First-principles data

compound	space group	case	method	computed VBM–CBM gap [eV]
Zn₄AgNi	-	(100) thin film, ~13 Å thick ({001} of the parent tetragonal lattice)	DFT-r2SCAN	0.0
cubic InCuRhNb(110) surface	F4̄3m	film thickness 6.7 Å	DFT-HSE06	0.0
Sc10BC	C2/m	-	DFT-PBEsol	0.0
monoclinic SnHgS(010) surface	P2₁/m	film thickness 11.9 Å	DFT-r2SCAN	0.2